PdSi9 (R-3m, No. 166) | GGA-PBEsol | shear modulus 49 GPa | Young's modulus 127 GPa
CaAl4SiN6 (P21) | TASK | calculated excess of the least direct gap over the band gap in TASK 0.28 eV
Ag3InF6 (P2_1/c, No. 14) | HSE | calculated band gap 2.7 eV
Rb3KPd2Te2O10 (P2_1/m, No. 11) | r²SCAN | magnetic moment 0.0 μB per atom
Bi2SF4 (R-3m, No. 166) | r2SCAN+rVV10 | volume 15 Å³ per atom
AgAuPbSn4Bi (I-4, No. 82) | GGA-PBEsol | density 9.46 g/cm³ | energy above competing phases 151 meV/atom | states at Fermi level 0.47 per eV per atom
NiHf(BO3)2 (R-3, No. 148), neutral oxygen vacancy | r²SCAN | change of the net moment by a vacancy 0.00 μB
K2NiF4-type Sr2CoO4 | r²SCAN | shear modulus 68 GPa | Young's modulus 174 GPa